First-principles data

## KLuTe₂ in R-3m
PET-OMAD-S+D3(BJ) (machine-learned potential) results
single-crystal elastic constant C44: 27.42 GPa
ν (Hill average): 0.283
longitudinal sound speed in the polycrystalline material: 3.104 km/s
polycrystalline shear wave velocity: 1.708 km/s
elastic Debye temperature θD: 179.6 K

## ZnYSn₂ in P4/mmm
DFT-HSE06 results
single-crystal elastic constant C44: 21.84 GPa
ν (Hill average): 0.342
longitudinal sound speed in the polycrystalline material: 3.698 km/s
polycrystalline shear wave velocity: 1.814 km/s
elastic Debye temperature θD: 212.7 K